{"compound": "bare GaN(10-10)", "system": "ordered monolayer of the amine C10H6F17N (R-NH2 → RNH2*, R = 1H,1H,2H,2H-perfluorodecyl)", "method": "optB88-vdW on rev-vdW-DF2 geometries", "remark": "not checked against measurements; a small difference, which magnifies errors; at one density or more, protons moved, so the layer isn't quite the equation's product", "grafting energy per additional molecule between grafting densities of 2.03 and 2.43 nm⁻² (negative = favourable) [eV]": -3.3, "grafting energy per additional molecule between grafting densities of 2.43 and 3.04 nm⁻² (negative = favourable) [eV]": -3.1}
{"compound": "atomic F adsorbed on Al/Cu-terminated θ-CuAl2(101)", "method": "RPBE//rev-vdW-DF2", "remark": "the same calculation in rev-vdW-DF2 missed its lab check on binding energies", "adsorption free energy in the harmonic approximation at 200 °C and 10 Pa [eV]": -4.05, "adsorption free energy in the harmonic approximation at 300 °C and 10 Pa [eV]": -3.86, "adsorption free energy in the harmonic approximation at 400 °C and 10 Pa [eV]": -3.66}
{"compound": "outward diffusion of S at the Si-terminated CoSi2(111) surface", "system": "2.0 S atoms/nm², from its most stable site up to 2.58 Å deep to that on the surface", "method": "r2SCAN+rVV10 on rescaled rev-vdW-DF2 geometries", "remark": "not checked against measurements; the thin clean slab is slightly more stable with its upper planes slid; metastable, as a structure with a displaced host atom lies over 1 eV lower; a lower route may have been missed; the saddle leads to a state with a displaced host atom; not the effective barrier, as the route passes a lower minimum that would trap the atom", "transition-state energy relative to the initial state, excluding zero-point energy [eV]": 0.16}
{"compound": "gas-phase abstraction step [Cu(dmap)2] + OH → [Cu(CH3N(CH2)CH2CH(CH3)O)(dmap)] + H2O", "system": "dmap: 1-dimethylamino-2-propoxide", "method": "ωB97X-D3(BJ)", "remark": "spin-contaminated", "activation entropy at 298 K and 1 bar relative to the separated reactants on the singlet surface [J/(mol K)]": -160.9, "change in zero-point energy on going from the free reactants to the singlet transition state [kJ/mol]": -2.8}